Relaxed structures from a DFT study of a free-standing (111) film of 5 cation layers cut from polar orthorhombic (Pca21) Hf0.5Zr0.5O2; polar axis c, Hf and Zr in alternate planes, with 2 × (O replaced by 2 F) on each face per 45 Å² cell

They can include metastable forms, forms that only their symmetry keeps from distorting, and reference structures, such as a clean host or a free molecule. Many lattices were held, and may come from another functional. Learned potentials proposed many of the starting structures, and made any amorphous part.

A film (8 F, 10 Hf, 36 O and 10 Zr atoms), relaxed in r2SCAN+rVV10:
64
Lattice="7.1419 0 0 3.5415 6.3552 0 0 0 29.3" pbc="T T F"
F 8.477 3.343 6.986
F 5.813 4.593 7.043
F 0.787 0.273 7.499
O 3.758 2.581 7.672
O 8.877 5.806 7.684
Zr 3.571 4.64 8.118
Zr 1.832 1.827 8.448
Hf 5.181 1.364 8.501
Hf 7.267 4.598 8.472
O 6.851 2.507 8.611
O 3.328 0.289 8.991
O 9.209 3.743 9.316
O 4.965 4.644 9.441
F 6.439 0.078 9.755
O 4.628 2.03 10.348
O 1.561 1.442 10.442
O 7.228 4.598 10.637
Zr 3.481 0.441 11.255
Zr 5.354 3.711 11.368
Hf 8.825 3.382 11.483
O 3.353 4.525 11.59
Hf 7.22 0.253 11.685
O 6.954 2.302 12.062
O 5.19 0.143 12.234
O 5.471 5.761 12.182
O 2.887 2.033 12.534
O 8.201 4.087 13.317
O 5.131 3.48 13.425
O 7.238 0.251 13.759
Zr 7.027 2.489 14.267
O 3.375 0.144 14.372
Zr 8.892 5.719 14.377
Hf 3.561 2.253 14.509
Hf 5.242 5.364 14.45
O 3.358 4.288 15.043
O 5.409 1.453 15.082
O 1.603 2.133 15.193
O 6.501 4.083 15.513
O 4.715 6.043 16.3
O 8.677 5.555 16.411
O 3.607 2.19 16.706
Zr 3.454 4.444 17.193
O 6.92 2.131 17.274
Hf 5.21 1.065 17.438
Zr 1.738 1.366 17.372
Hf 7.098 4.257 17.499
O 8.947 3.485 17.992
O 5.152 4.039 18.125
O 6.917 6.259 18.108
O 10.159 6.104 18.403
O 4.765 1.648 19.35
O 1.544 1.289 19.42
O 7.146 4.097 19.729
Zr 3.489 0.045 20.227
O 3.349 4.071 20.172
Hf 3.478 6.203 20.325
Zr 5.278 3.377 20.443
Hf 8.787 3.106 20.509
O 5.294 5.501 20.904
O 8.761 5.878 20.986
F 6.886 1.8 21.05
F 2.984 1.659 21.434
F 5.062 3.12 22.305
F 8.366 3.468 22.314

A film (8 F, 10 Hf, 36 O and 10 Zr atoms), relaxed in r2SCAN+rVV10:
64
Lattice="7.1419 0 0 3.5415 6.3552 0 0 0 30.2" pbc="T T F"
F 3.486 4.464 6.977
F 6.341 4.719 7.709
F 0.941 0.178 8.394
O 3.623 2.426 8.634
O 8.825 5.85 8.637
Zr 3.485 4.644 8.86
O 6.949 2.449 9.209
Hf 5.186 1.379 9.381
Zr 1.835 1.697 9.44
Hf 7.178 4.622 9.441
O 9.064 3.713 10.022
O 3.339 0.267 10.08
O 5.124 4.444 10.127
F 6.604 0.131 10.604
O 4.761 1.983 11.288
O 1.578 1.495 11.427
O 7.223 4.558 11.65
Zr 3.511 0.456 12.234
Zr 5.352 3.717 12.238
O 3.378 4.521 12.326
Hf 8.829 3.411 12.409
Hf 7.217 0.272 12.596
O 6.971 2.297 13.028
O 5.449 5.781 13.078
O 5.229 0.081 13.158
O 2.962 2.079 13.45
O 5.149 3.513 14.339
O 8.287 4.061 14.265
O 7.247 0.231 14.685
Zr 7.045 2.495 15.189
O 3.397 0.146 15.27
Zr 8.921 5.714 15.328
Hf 3.6 2.282 15.428
Hf 5.253 5.37 15.378
O 5.432 1.457 15.999
O 3.383 4.288 15.996
O 1.632 2.102 16.1
O 6.54 4.097 16.434
O 4.697 6.035 17.238
O 8.727 5.553 17.356
O 3.651 2.234 17.614
Zr 1.797 1.372 18.222
O 6.949 2.133 18.213
Zr 3.479 4.457 18.183
Hf 5.232 1.084 18.377
Hf 7.145 4.261 18.426
O 8.967 3.445 18.93
O 6.918 6.282 18.915
O 5.204 4.054 19.092
O 10.097 6.116 19.396
O 4.627 1.674 20.245
O 1.658 1.161 20.279
O 7.267 4.337 20.653
Zr 3.403 0.09 21.038
O 3.295 4.139 21.157
Hf 3.569 6.319 21.279
Hf 8.744 3.036 21.415
Zr 5.337 3.375 21.386
O 6.901 1.931 21.703
O 5.321 5.52 21.866
F 8.776 6.16 22.067
F 2.898 1.624 22.379
F 4.968 3.132 23.223
F 8.394 3.699 23.158

A film (8 F, 10 Hf, 36 O and 10 Zr atoms), relaxed in r2SCAN+rVV10:
64
Lattice="7.1419 0 0 3.5415 6.3552 0 0 0 30.8" pbc="T T F"
F 3.774 4.701 7.017
F 6.801 4.961 7.605
F 5.698 0.07 8.196
F 1.436 0.304 8.383
O 3.915 2.608 8.748
Zr 3.744 4.914 8.898
O 7.205 2.579 9.125
Zr 2.106 1.966 9.37
Hf 7.22 4.685 9.441
Hf 5.518 1.579 9.522
O 9.159 4.093 9.551
O 3.697 0.329 10.087
O 5.325 4.355 10.103
O 6.866 0.15 10.431
O 2.066 1.986 11.33
O 5.244 1.908 11.531
O 7.36 4.435 11.681
Zr 3.6 0.544 12.203
O 3.507 4.468 12.219
Zr 5.457 3.827 12.331
Hf 7.062 0.257 12.422
O 5.409 6.017 12.635
Hf 8.95 3.531 12.672
O 7.295 2.183 13.244
O 8.761 6.021 13.16
O 3.335 2.136 13.518
O 5.625 3.925 14.347
O 8.824 3.73 14.713
O 3.614 6.267 14.746
O 3.417 0.042 15.166
Zr 7.038 2.444 15.294
Zr 8.876 5.711 15.422
Hf 3.338 2.174 15.542
O 5.303 1.569 15.719
Hf 5.264 5.451 15.692
O 1.52 1.482 16.213
O 3.723 4.052 16.36
O 6.894 4.111 16.547
O 9.124 5.841 17.426
O 3.513 1.78 17.807
O 5.229 5.627 17.774
O 6.878 1.983 18.168
Zr 3.393 4.343 18.355
Zr 1.616 1.248 18.532
Hf 6.83 4.109 18.568
Hf 5.184 1.046 18.725
O 8.787 3.475 18.726
O 5.015 3.377 19.241
O 7.265 5.946 19.458
O 10.496 6.097 19.535
O 1.987 1.432 20.513
O 5.256 1.21 20.818
O 6.999 3.646 20.885
O 3.218 3.917 21.16
Zr 6.907 6.263 21.423
Hf 10.327 6.032 21.496
Zr 5.099 3.185 21.568
Hf 8.67 3.054 21.897
O 5.145 5.384 21.857
O 8.56 5.325 22.182
F 7.41 1.349 22.487
F 3.392 1.667 22.57
F 5.595 3.095 23.404
F 8.754 3.181 23.783
